Relaxed structures from a DFT study of these cases:
- a 2-atom Zn cluster on Mo(110)
- a single Zn adatom on Mo(110)
- a 3-atom Zn cluster on Mo(110)
- a 4-atom Zn cluster on Mo(110)
- a 5-atom Zn cluster on Mo(110)
- a 6-atom Zn cluster on Mo(110)

They can include metastable forms and reference structures, such as a clean host or a free molecule. Learned potentials proposed many of the starting structures, and made any amorphous part.

A slab (Mo96Zn), relaxed in r2SCAN+rVV10 with the first 48 atoms held:
97
Lattice="10.8887 -7.6995 0 7.2591 10.266 0 0 0 25.2" pbc="T T F"
Mo 7.259 -5.133 2
Mo 9.981 -5.133 2
Mo 3.63 -2.566 2
Mo 6.352 -2.566 2
Mo 9.074 -2.566 2
Mo 11.796 -2.566 2
Mo 0 0 2
Mo 2.722 0 2
Mo 5.444 0 2
Mo 8.166 0 2
Mo 10.889 0 2
Mo 13.611 0 2
Mo 1.815 2.566 2
Mo 4.537 2.566 2
Mo 7.259 2.566 2
Mo 9.981 2.566 2
Mo 12.704 2.566 2
Mo 15.426 2.566 2
Mo 3.63 5.133 2
Mo 6.352 5.133 2
Mo 9.074 5.133 2
Mo 11.796 5.133 2
Mo 5.444 7.7 2
Mo 8.166 7.7 2
Mo 9.074 -6.416 4.223
Mo 5.444 -3.85 4.223
Mo 8.166 -3.85 4.223
Mo 10.889 -3.85 4.223
Mo 1.815 -1.283 4.223
Mo 4.537 -1.283 4.223
Mo 7.259 -1.283 4.223
Mo 9.981 -1.283 4.223
Mo 12.704 -1.283 4.223
Mo 0.907 1.283 4.223
Mo 3.63 1.283 4.223
Mo 6.352 1.283 4.223
Mo 9.074 1.283 4.223
Mo 11.796 1.283 4.223
Mo 14.518 1.283 4.223
Mo 2.722 3.85 4.223
Mo 5.444 3.85 4.223
Mo 8.166 3.85 4.223
Mo 10.889 3.85 4.223
Mo 13.611 3.85 4.223
Mo 4.537 6.416 4.223
Mo 7.259 6.416 4.223
Mo 9.981 6.416 4.223
Mo 6.352 8.983 4.223
Mo 10.882 -7.691 6.45
Mo 2.727 0.008 6.441
Mo 16.323 0.003 6.45
Mo 6.346 5.126 6.441
Mo 9.98 -5.134 6.452
Mo 12.702 -5.129 6.455
Mo 3.639 -2.57 6.451
Mo 6.351 -2.568 6.452
Mo 9.073 -2.567 6.453
Mo 11.795 -2.566 6.454
Mo 14.514 -2.566 6.455
Mo 5.448 0 6.455
Mo 8.167 -0.001 6.455
Mo 10.889 0 6.453
Mo 13.612 0.001 6.452
Mo 4.537 2.566 6.456
Mo 7.261 2.563 6.455
Mo 9.983 2.568 6.452
Mo 12.705 2.568 6.456
Mo 15.433 2.562 6.459
Mo 9.08 5.125 6.451
Mo 11.79 5.138 6.459
Mo 14.517 5.131 6.456
Mo 8.166 7.7 6.451
Mo 11.785 -6.408 8.594
Mo 8.165 -3.852 8.588
Mo 10.885 -3.851 8.587
Mo 13.609 -3.849 8.59
Mo 4.547 -1.293 8.593
Mo 7.26 -1.287 8.587
Mo 9.982 -1.284 8.584
Mo 12.703 -1.279 8.587
Mo 15.414 -1.275 8.594
Mo 1.84 -1.242 8.568
Mo 3.632 1.287 8.575
Mo 6.353 1.282 8.591
Mo 9.077 1.284 8.587
Mo 11.798 1.285 8.588
Mo 14.521 1.286 8.594
Mo 5.442 3.846 8.575
Mo 8.179 3.843 8.593
Mo 13.611 3.85 8.588
Mo 16.331 3.846 8.594
Mo 10.891 3.853 8.595
Mo 7.228 6.379 8.568
Mo 9.979 6.418 8.637
Mo 12.702 6.413 8.595
Mo 6.358 8.978 8.639
Zn 8.186 7.685 10.576

A slab (Mo96Zn), relaxed in RPBE with the first 48 atoms held:
97
Lattice="10.9981 -7.7769 0 7.3321 10.3691 0 0 0 25.4533" pbc="T T F"
Mo 7.332 -5.185 2.02
Mo 10.081 -5.185 2.02
Mo 3.667 -2.592 2.02
Mo 6.416 -2.592 2.02
Mo 9.165 -2.592 2.02
Mo 11.915 -2.592 2.02
Mo 0 0 2.02
Mo 2.749 0 2.02
Mo 5.499 0 2.02
Mo 8.248 0 2.02
Mo 10.998 0 2.02
Mo 13.748 0 2.02
Mo 1.833 2.592 2.02
Mo 4.583 2.592 2.02
Mo 7.332 2.592 2.02
Mo 10.081 2.592 2.02
Mo 12.832 2.592 2.02
Mo 15.581 2.592 2.02
Mo 3.667 5.185 2.02
Mo 6.416 5.185 2.02
Mo 9.165 5.185 2.02
Mo 11.915 5.185 2.02
Mo 5.499 7.777 2.02
Mo 8.248 7.777 2.02
Mo 9.165 -6.481 4.265
Mo 5.499 -3.889 4.265
Mo 8.248 -3.889 4.265
Mo 10.998 -3.889 4.265
Mo 1.833 -1.296 4.265
Mo 4.583 -1.296 4.265
Mo 7.332 -1.296 4.265
Mo 10.081 -1.296 4.265
Mo 12.832 -1.296 4.265
Mo 0.916 1.296 4.265
Mo 3.667 1.296 4.265
Mo 6.416 1.296 4.265
Mo 9.165 1.296 4.265
Mo 11.915 1.296 4.265
Mo 14.664 1.296 4.265
Mo 2.749 3.889 4.265
Mo 5.499 3.889 4.265
Mo 8.248 3.889 4.265
Mo 10.998 3.889 4.265
Mo 13.748 3.889 4.265
Mo 4.583 6.48 4.265
Mo 7.332 6.48 4.265
Mo 10.081 6.48 4.265
Mo 6.416 9.073 4.265
Mo 10.992 -7.769 6.515
Mo 10.08 -5.186 6.518
Mo 12.83 -5.182 6.52
Mo 3.676 -2.595 6.515
Mo 6.415 -2.594 6.518
Mo 9.165 -2.593 6.518
Mo 11.914 -2.592 6.52
Mo 14.661 -2.592 6.52
Mo 2.754 0.006 6.508
Mo 5.502 0 6.521
Mo 8.25 -0.001 6.52
Mo 10.998 0 6.518
Mo 13.749 0.002 6.518
Mo 16.488 0.003 6.514
Mo 4.583 2.592 6.522
Mo 7.333 2.589 6.52
Mo 10.083 2.594 6.518
Mo 12.832 2.594 6.521
Mo 15.588 2.587 6.525
Mo 6.411 5.178 6.508
Mo 9.171 5.176 6.515
Mo 11.907 5.19 6.525
Mo 14.663 5.183 6.521
Mo 8.248 7.777 6.516
Mo 11.904 -6.474 8.671
Mo 8.247 -3.89 8.666
Mo 10.995 -3.889 8.665
Mo 1.855 -1.262 8.651
Mo 4.593 -1.304 8.67
Mo 7.332 -1.299 8.666
Mo 10.082 -1.296 8.661
Mo 12.831 -1.293 8.666
Mo 15.571 -1.289 8.671
Mo 3.669 1.3 8.654
Mo 6.416 1.296 8.668
Mo 9.168 1.297 8.666
Mo 11.916 1.298 8.666
Mo 14.668 1.299 8.672
Mo 2.748 3.889 8.668
Mo 5.497 3.885 8.654
Mo 8.259 3.881 8.67
Mo 11 3.892 8.673
Mo 13.747 3.889 8.667
Mo 16.496 3.884 8.672
Mo 7.307 6.449 8.651
Mo 10.081 6.482 8.713
Mo 12.828 6.478 8.673
Mo 6.42 9.07 8.713
Zn 8.264 7.766 10.754

A slab (Mo96Zn), relaxed in PBEsol with the first 48 atoms held:
97
Lattice="10.8412 -7.6659 0 7.2275 10.2212 0 0 0 25.0901" pbc="T T F"
Mo 7.227 -5.111 1.991
Mo 9.938 -5.111 1.991
Mo 3.614 -2.555 1.991
Mo 6.324 -2.555 1.991
Mo 9.034 -2.555 1.991
Mo 11.745 -2.555 1.991
Mo 0 0 1.991
Mo 2.71 0 1.991
Mo 5.42 0 1.991
Mo 8.13 0 1.991
Mo 10.841 0 1.991
Mo 13.552 0 1.991
Mo 1.807 2.555 1.991
Mo 4.517 2.555 1.991
Mo 7.227 2.555 1.991
Mo 9.937 2.555 1.991
Mo 12.649 2.555 1.991
Mo 15.359 2.555 1.991
Mo 3.614 5.111 1.991
Mo 6.324 5.111 1.991
Mo 9.035 5.111 1.991
Mo 11.745 5.111 1.991
Mo 5.42 7.666 1.991
Mo 8.13 7.666 1.991
Mo 9.034 -6.388 4.205
Mo 5.42 -3.833 4.205
Mo 8.13 -3.833 4.205
Mo 10.841 -3.833 4.205
Mo 1.807 -1.277 4.205
Mo 4.517 -1.277 4.205
Mo 7.227 -1.278 4.205
Mo 9.938 -1.278 4.205
Mo 12.649 -1.277 4.205
Mo 0.903 1.277 4.205
Mo 3.614 1.277 4.205
Mo 6.324 1.277 4.205
Mo 9.034 1.277 4.205
Mo 11.745 1.277 4.205
Mo 14.455 1.277 4.205
Mo 2.71 3.833 4.205
Mo 5.42 3.833 4.205
Mo 8.13 3.833 4.205
Mo 10.841 3.833 4.205
Mo 13.552 3.833 4.205
Mo 4.517 6.388 4.205
Mo 7.227 6.388 4.205
Mo 9.938 6.388 4.205
Mo 6.324 8.944 4.205
Mo 10.835 -7.658 6.418
Mo 9.936 -5.112 6.42
Mo 12.646 -5.108 6.423
Mo 3.623 -2.558 6.419
Mo 6.323 -2.557 6.42
Mo 9.034 -2.556 6.42
Mo 11.744 -2.555 6.422
Mo 14.452 -2.555 6.423
Mo 2.715 0.007 6.408
Mo 5.424 -0.001 6.423
Mo 8.132 -0.001 6.422
Mo 10.842 0.001 6.42
Mo 13.552 0.002 6.42
Mo 16.253 0.003 6.418
Mo 4.517 2.555 6.423
Mo 7.229 2.553 6.423
Mo 9.94 2.557 6.42
Mo 12.65 2.558 6.424
Mo 15.366 2.55 6.428
Mo 6.319 5.104 6.408
Mo 9.04 5.103 6.419
Mo 11.737 5.116 6.428
Mo 14.453 5.108 6.424
Mo 8.131 7.666 6.42
Mo 11.734 -6.379 8.548
Mo 8.129 -3.835 8.542
Mo 10.838 -3.833 8.541
Mo 13.55 -3.832 8.545
Mo 4.529 -1.285 8.548
Mo 7.228 -1.281 8.542
Mo 9.938 -1.278 8.537
Mo 12.647 -1.275 8.542
Mo 15.346 -1.27 8.548
Mo 1.833 -1.238 8.524
Mo 3.616 1.281 8.53
Mo 6.325 1.277 8.544
Mo 9.037 1.278 8.542
Mo 11.746 1.28 8.542
Mo 14.459 1.28 8.549
Mo 5.418 3.829 8.53
Mo 8.142 3.824 8.548
Mo 10.843 3.837 8.549
Mo 13.551 3.833 8.543
Mo 16.261 3.829 8.549
Mo 7.199 6.351 8.524
Mo 12.645 6.386 8.549
Mo 9.934 6.391 8.591
Mo 6.331 8.939 8.591
Zn 8.144 7.657 10.537

A slab (Mo96Zn2), relaxed in r2SCAN+rVV10 with the first 48 atoms held:
98
Lattice="10.8887 -7.6995 0 7.2591 10.266 0 0 0 25.2" pbc="T T F"
Mo 7.259 -5.133 2
Mo 9.981 -5.133 2
Mo 3.63 -2.566 2
Mo 6.352 -2.566 2
Mo 9.074 -2.566 2
Mo 11.796 -2.566 2
Mo 0 0 2
Mo 2.722 0 2
Mo 5.444 0 2
Mo 8.166 0 2
Mo 10.889 0 2
Mo 13.611 0 2
Mo 1.815 2.566 2
Mo 4.537 2.566 2
Mo 7.259 2.566 2
Mo 9.981 2.566 2
Mo 12.704 2.566 2
Mo 15.426 2.566 2
Mo 3.63 5.133 2
Mo 6.352 5.133 2
Mo 9.074 5.133 2
Mo 11.796 5.133 2
Mo 5.444 7.7 2
Mo 8.166 7.7 2
Mo 9.074 -6.416 4.223
Mo 5.444 -3.85 4.223
Mo 8.166 -3.85 4.223
Mo 10.889 -3.85 4.223
Mo 1.815 -1.283 4.223
Mo 4.537 -1.283 4.223
Mo 7.259 -1.283 4.223
Mo 9.981 -1.283 4.223
Mo 12.704 -1.283 4.223
Mo 0.907 1.283 4.223
Mo 3.63 1.283 4.223
Mo 6.352 1.283 4.223
Mo 9.074 1.283 4.223
Mo 11.796 1.283 4.223
Mo 14.518 1.283 4.223
Mo 2.722 3.85 4.223
Mo 5.444 3.85 4.223
Mo 8.166 3.85 4.223
Mo 10.889 3.85 4.223
Mo 13.611 3.85 4.223
Mo 4.537 6.416 4.223
Mo 7.259 6.416 4.223
Mo 9.981 6.416 4.223
Mo 6.352 8.983 4.223
Mo 12.706 -5.125 6.446
Mo 5.452 -0.005 6.447
Mo 8.165 -0.004 6.45
Mo 4.546 2.578 6.436
Mo 12.705 2.57 6.45
Mo 15.418 2.571 6.447
Mo 5.435 7.688 6.436
Mo 8.164 7.691 6.446
Mo 7.267 -5.137 6.464
Mo 9.983 -5.135 6.457
Mo 3.627 -2.564 6.457
Mo 6.343 -2.563 6.464
Mo 9.071 -2.571 6.454
Mo 11.791 -2.564 6.454
Mo 14.515 -2.566 6.454
Mo 2.731 0 6.45
Mo 10.886 0.002 6.452
Mo 13.605 0.001 6.452
Mo 7.265 2.565 6.452
Mo 9.984 2.565 6.452
Mo 18.14 2.566 6.451
Mo 6.355 5.133 6.454
Mo 9.079 5.13 6.454
Mo 11.799 5.138 6.455
Mo 11.838 -6.336 8.616
Mo 8.173 -3.859 8.591
Mo 5.437 -3.84 8.591
Mo 10.871 -3.83 8.601
Mo 13.608 -3.832 8.585
Mo 7.245 -1.284 8.589
Mo 9.979 -1.283 8.589
Mo 12.692 -1.281 8.589
Mo 15.425 -1.282 8.575
Mo 17.187 1.239 8.565
Mo 3.684 1.327 8.565
Mo 6.37 1.272 8.594
Mo 9.074 1.277 8.584
Mo 11.796 1.289 8.585
Mo 14.501 1.294 8.594
Mo 5.445 3.849 8.575
Mo 8.178 3.847 8.588
Mo 10.892 3.85 8.589
Mo 13.624 3.85 8.589
Mo 7.261 6.398 8.585
Mo 9.998 6.397 8.602
Mo 9.033 8.901 8.616
Mo 4.509 -1.258 8.658
Mo 16.36 3.825 8.657
Zn 2.681 0.053 10.57
Zn 7.3 10.213 10.57

A slab (Mo96Zn2), relaxed in r2SCAN+rVV10 with the first 48 atoms held:
98
Lattice="10.8887 -7.6995 0 7.2591 10.266 0 0 0 25.2" pbc="T T F"
Mo 7.259 -5.133 2
Mo 9.981 -5.133 2
Mo 3.63 -2.566 2
Mo 6.352 -2.566 2
Mo 9.074 -2.566 2
Mo 11.796 -2.566 2
Mo 0 0 2
Mo 2.722 0 2
Mo 5.444 0 2
Mo 8.166 0 2
Mo 10.889 0 2
Mo 13.611 0 2
Mo 1.815 2.566 2
Mo 4.537 2.566 2
Mo 7.259 2.566 2
Mo 9.981 2.566 2
Mo 12.704 2.566 2
Mo 15.426 2.566 2
Mo 3.63 5.133 2
Mo 6.352 5.133 2
Mo 9.074 5.133 2
Mo 11.796 5.133 2
Mo 5.444 7.7 2
Mo 8.166 7.7 2
Mo 9.074 -6.416 4.223
Mo 5.444 -3.85 4.223
Mo 8.166 -3.85 4.223
Mo 10.889 -3.85 4.223
Mo 1.815 -1.283 4.223
Mo 4.537 -1.283 4.223
Mo 7.259 -1.283 4.223
Mo 9.981 -1.283 4.223
Mo 12.704 -1.283 4.223
Mo 0.907 1.283 4.223
Mo 3.63 1.283 4.223
Mo 6.352 1.283 4.223
Mo 9.074 1.283 4.223
Mo 11.796 1.283 4.223
Mo 14.518 1.283 4.223
Mo 2.722 3.85 4.223
Mo 5.444 3.85 4.223
Mo 8.166 3.85 4.223
Mo 10.889 3.85 4.223
Mo 13.611 3.85 4.223
Mo 4.537 6.416 4.223
Mo 7.259 6.416 4.223
Mo 9.981 6.416 4.223
Mo 6.352 8.983 4.223
Mo 9.966 -5.122 6.44
Mo 2.737 -0.011 6.441
Mo 1.819 2.572 6.441
Mo 3.633 5.137 6.444
Mo 5.441 7.695 6.443
Mo 7.255 10.26 6.441
Mo 7.262 -5.134 6.452
Mo 3.628 -2.564 6.452
Mo 6.352 -2.567 6.457
Mo 9.076 -2.569 6.452
Mo 11.793 -2.562 6.461
Mo 5.442 0.001 6.453
Mo 8.165 -0.002 6.454
Mo 10.887 0 6.452
Mo 13.609 0.001 6.455
Mo 4.542 2.565 6.461
Mo 7.26 2.564 6.452
Mo 9.981 2.567 6.45
Mo 12.703 2.568 6.452
Mo 15.42 2.568 6.461
Mo 6.354 5.132 6.454
Mo 9.076 5.133 6.452
Mo 11.797 5.135 6.454
Mo 8.169 7.695 6.461
Mo 0.908 1.283 8.544
Mo 8.169 -3.851 8.591
Mo 10.882 -3.826 8.616
Mo 4.534 -1.282 8.591
Mo 7.26 -1.282 8.591
Mo 9.974 -1.278 8.59
Mo 12.697 -1.281 8.597
Mo 3.654 1.285 8.616
Mo 6.359 1.278 8.591
Mo 9.075 1.286 8.588
Mo 11.788 1.289 8.586
Mo 14.514 1.288 8.597
Mo 5.449 3.845 8.597
Mo 8.175 3.844 8.586
Mo 10.887 3.847 8.588
Mo 16.308 3.848 8.616
Mo 2.745 3.883 8.6
Mo 13.603 3.854 8.59
Mo 4.537 6.416 8.571
Mo 7.265 6.413 8.597
Mo 9.988 6.411 8.591
Mo 12.703 6.415 8.591
Mo 6.328 8.95 8.6
Mo 9.081 8.959 8.616
Zn 10.948 -7.614 10.598
Zn 1.754 2.482 10.598

A slab (Mo96Zn2), relaxed in r2SCAN+rVV10 with the first 48 atoms held:
98
Lattice="10.8887 -7.6995 0 7.2591 10.266 0 0 0 25.2" pbc="T T F"
Mo 7.259 -5.133 2
Mo 9.981 -5.133 2
Mo 3.63 -2.566 2
Mo 6.352 -2.566 2
Mo 9.074 -2.566 2
Mo 11.796 -2.566 2
Mo 0 0 2
Mo 2.722 0 2
Mo 5.444 0 2
Mo 8.166 0 2
Mo 10.889 0 2
Mo 13.611 0 2
Mo 1.815 2.566 2
Mo 4.537 2.566 2
Mo 7.259 2.566 2
Mo 9.981 2.566 2
Mo 12.704 2.566 2
Mo 15.426 2.566 2
Mo 3.63 5.133 2
Mo 6.352 5.133 2
Mo 9.074 5.133 2
Mo 11.796 5.133 2
Mo 5.444 7.7 2
Mo 8.166 7.7 2
Mo 9.074 -6.416 4.223
Mo 5.444 -3.85 4.223
Mo 8.166 -3.85 4.223
Mo 10.889 -3.85 4.223
Mo 1.815 -1.283 4.223
Mo 4.537 -1.283 4.223
Mo 7.259 -1.283 4.223
Mo 9.981 -1.283 4.223
Mo 12.704 -1.283 4.223
Mo 0.907 1.283 4.223
Mo 3.63 1.283 4.223
Mo 6.352 1.283 4.223
Mo 9.074 1.283 4.223
Mo 11.796 1.283 4.223
Mo 14.518 1.283 4.223
Mo 2.722 3.85 4.223
Mo 5.444 3.85 4.223
Mo 8.166 3.85 4.223
Mo 10.889 3.85 4.223
Mo 13.611 3.85 4.223
Mo 4.537 6.416 4.223
Mo 7.259 6.416 4.223
Mo 9.981 6.416 4.223
Mo 6.352 8.983 4.223
Mo 9.981 -5.133 6.449
Mo 11.803 -2.557 6.437
Mo 15.419 2.558 6.439
Mo 3.631 -2.565 6.457
Mo 6.359 -2.571 6.46
Mo 9.069 -2.56 6.452
Mo 2.716 0.005 6.461
Mo 5.444 -0.002 6.457
Mo 8.165 -0.001 6.454
Mo 10.888 0.004 6.454
Mo 13.611 0 6.454
Mo 1.823 2.565 6.452
Mo 4.536 2.565 6.454
Mo 7.259 2.566 6.454
Mo 9.98 2.567 6.455
Mo 12.699 2.566 6.455
Mo 3.633 5.133 6.455
Mo 6.353 5.132 6.456
Mo 9.074 5.133 6.454
Mo 11.797 5.134 6.454
Mo 14.509 5.136 6.45
Mo 5.446 7.696 6.455
Mo 8.168 7.701 6.455
Mo 7.264 10.258 6.45
Mo 11.787 -6.409 8.638
Mo 8.176 -3.856 8.642
Mo 5.451 -3.848 8.595
Mo 10.914 -3.812 8.573
Mo 1.817 -1.277 8.595
Mo 4.538 -1.284 8.591
Mo 7.259 -1.289 8.595
Mo 9.971 -1.28 8.595
Mo 12.704 -1.284 8.574
Mo 3.625 1.28 8.595
Mo 6.351 1.281 8.59
Mo 9.07 1.282 8.589
Mo 11.797 1.284 8.59
Mo 14.518 1.284 8.576
Mo 2.727 3.84 8.596
Mo 5.444 3.845 8.589
Mo 8.166 3.85 8.585
Mo 16.302 3.809 8.568
Mo 10.889 3.854 8.59
Mo 13.604 3.858 8.596
Mo 4.537 6.417 8.592
Mo 7.264 6.418 8.589
Mo 9.983 6.418 8.589
Mo 6.362 8.982 8.596
Zn 9.986 -5.137 10.589
Zn 9.627 -5.384 13.014

A slab (Mo96Zn2), relaxed in RPBE with the first 48 atoms held:
98
Lattice="10.9981 -7.7769 0 7.3321 10.3691 0 0 0 25.4533" pbc="T T F"
Mo 7.332 -5.185 2.02
Mo 10.081 -5.185 2.02
Mo 3.667 -2.592 2.02
Mo 6.416 -2.592 2.02
Mo 9.165 -2.592 2.02
Mo 11.915 -2.592 2.02
Mo 0 0 2.02
Mo 2.749 0 2.02
Mo 5.499 0 2.02
Mo 8.248 0 2.02
Mo 10.998 0 2.02
Mo 13.748 0 2.02
Mo 1.833 2.592 2.02
Mo 4.583 2.592 2.02
Mo 7.332 2.592 2.02
Mo 10.081 2.592 2.02
Mo 12.832 2.592 2.02
Mo 15.581 2.592 2.02
Mo 3.667 5.185 2.02
Mo 6.416 5.185 2.02
Mo 9.165 5.185 2.02
Mo 11.915 5.185 2.02
Mo 5.499 7.777 2.02
Mo 8.248 7.777 2.02
Mo 9.165 -6.481 4.265
Mo 5.499 -3.889 4.265
Mo 8.248 -3.889 4.265
Mo 10.998 -3.889 4.265
Mo 1.833 -1.296 4.265
Mo 4.583 -1.296 4.265
Mo 7.332 -1.296 4.265
Mo 10.081 -1.296 4.265
Mo 12.832 -1.296 4.265
Mo 0.916 1.296 4.265
Mo 3.667 1.296 4.265
Mo 6.416 1.296 4.265
Mo 9.165 1.296 4.265
Mo 11.915 1.296 4.265
Mo 14.664 1.296 4.265
Mo 2.749 3.889 4.265
Mo 5.499 3.889 4.265
Mo 8.248 3.889 4.265
Mo 10.998 3.889 4.265
Mo 13.748 3.889 4.265
Mo 4.583 6.48 4.265
Mo 7.332 6.48 4.265
Mo 10.081 6.48 4.265
Mo 6.416 9.073 4.265
Mo 7.341 -5.188 6.53
Mo 10.085 -5.187 6.523
Mo 12.833 -5.178 6.513
Mo 3.662 -2.59 6.523
Mo 6.406 -2.588 6.53
Mo 9.162 -2.598 6.521
Mo 11.909 -2.59 6.52
Mo 14.66 -2.592 6.52
Mo 2.759 0.001 6.514
Mo 5.508 -0.005 6.512
Mo 8.247 -0.004 6.516
Mo 10.996 0.001 6.518
Mo 13.742 0.001 6.518
Mo 16.488 -0.01 6.501
Mo 4.592 2.602 6.501
Mo 7.338 2.591 6.517
Mo 10.084 2.591 6.518
Mo 12.833 2.596 6.516
Mo 15.572 2.597 6.512
Mo 18.321 2.592 6.514
Mo 6.419 5.185 6.52
Mo 9.17 5.183 6.52
Mo 11.918 5.19 6.521
Mo 8.246 7.77 6.513
Mo 3.715 1.333 8.646
Mo 17.365 1.259 8.647
Mo 11.951 -6.409 8.698
Mo 5.49 -3.881 8.67
Mo 8.257 -3.896 8.67
Mo 10.983 -3.872 8.68
Mo 13.746 -3.873 8.663
Mo 4.56 -1.275 8.734
Mo 7.319 -1.295 8.668
Mo 10.08 -1.297 8.667
Mo 12.822 -1.295 8.668
Mo 6.432 1.287 8.671
Mo 9.165 1.292 8.663
Mo 11.914 1.3 8.663
Mo 14.648 1.305 8.671
Mo 5.499 3.888 8.653
Mo 8.257 3.888 8.668
Mo 10.999 3.889 8.667
Mo 13.761 3.888 8.668
Mo 16.519 3.867 8.733
Mo 4.582 6.481 8.653
Mo 7.334 6.465 8.664
Mo 10.097 6.465 8.68
Mo 9.128 9.002 8.699
Zn 2.743 0.046 10.742
Zn 7.338 10.324 10.741

A slab (Mo96Zn2), relaxed in PBEsol with the first 48 atoms held:
98
Lattice="10.8412 -7.6659 0 7.2275 10.2212 0 0 0 25.0901" pbc="T T F"
Mo 7.227 -5.111 1.991
Mo 9.938 -5.111 1.991
Mo 3.614 -2.555 1.991
Mo 6.324 -2.555 1.991
Mo 9.034 -2.555 1.991
Mo 11.745 -2.555 1.991
Mo 0 0 1.991
Mo 2.71 0 1.991
Mo 5.42 0 1.991
Mo 8.13 0 1.991
Mo 10.841 0 1.991
Mo 13.552 0 1.991
Mo 1.807 2.555 1.991
Mo 4.517 2.555 1.991
Mo 7.227 2.555 1.991
Mo 9.937 2.555 1.991
Mo 12.649 2.555 1.991
Mo 15.359 2.555 1.991
Mo 3.614 5.111 1.991
Mo 6.324 5.111 1.991
Mo 9.035 5.111 1.991
Mo 11.745 5.111 1.991
Mo 5.42 7.666 1.991
Mo 8.13 7.666 1.991
Mo 9.034 -6.388 4.205
Mo 5.42 -3.833 4.205
Mo 8.13 -3.833 4.205
Mo 10.841 -3.833 4.205
Mo 1.807 -1.277 4.205
Mo 4.517 -1.277 4.205
Mo 7.227 -1.278 4.205
Mo 9.938 -1.278 4.205
Mo 12.649 -1.277 4.205
Mo 0.903 1.277 4.205
Mo 3.614 1.277 4.205
Mo 6.324 1.277 4.205
Mo 9.034 1.277 4.205
Mo 11.745 1.277 4.205
Mo 14.455 1.277 4.205
Mo 2.71 3.833 4.205
Mo 5.42 3.833 4.205
Mo 8.13 3.833 4.205
Mo 10.841 3.833 4.205
Mo 13.552 3.833 4.205
Mo 4.517 6.388 4.205
Mo 7.227 6.388 4.205
Mo 9.938 6.388 4.205
Mo 6.324 8.944 4.205
Mo 7.236 -5.114 6.432
Mo 9.94 -5.113 6.427
Mo 12.651 -5.103 6.414
Mo 3.611 -2.553 6.427
Mo 6.316 -2.552 6.432
Mo 9.031 -2.56 6.423
Mo 11.739 -2.554 6.422
Mo 14.451 -2.555 6.423
Mo 2.719 0 6.42
Mo 5.428 -0.006 6.416
Mo 8.129 -0.004 6.419
Mo 10.839 0 6.42
Mo 13.547 0.002 6.42
Mo 16.252 -0.01 6.403
Mo 4.527 2.565 6.403
Mo 7.232 2.553 6.42
Mo 9.94 2.555 6.42
Mo 12.65 2.56 6.419
Mo 15.351 2.561 6.416
Mo 18.06 2.556 6.42
Mo 6.328 5.111 6.423
Mo 9.04 5.109 6.422
Mo 11.748 5.116 6.423
Mo 8.128 7.658 6.414
Mo 5.412 -3.824 8.547
Mo 8.14 -3.842 8.547
Mo 13.549 -3.815 8.541
Mo 7.214 -1.277 8.544
Mo 9.936 -1.279 8.543
Mo 12.64 -1.276 8.545
Mo 17.111 1.236 8.521
Mo 3.667 1.319 8.521
Mo 6.342 1.27 8.549
Mo 9.035 1.275 8.539
Mo 11.744 1.28 8.539
Mo 14.436 1.286 8.549
Mo 5.422 3.833 8.53
Mo 8.139 3.831 8.545
Mo 10.843 3.834 8.543
Mo 13.565 3.833 8.544
Mo 4.516 6.388 8.53
Mo 7.23 6.371 8.541
Mo 11.784 -6.314 8.567
Mo 10.827 -3.813 8.556
Mo 4.494 -1.256 8.611
Mo 16.285 3.811 8.611
Mo 9.952 6.369 8.556
Mo 8.995 8.87 8.567
Zn 2.677 0.053 10.533
Zn 7.26 10.169 10.532
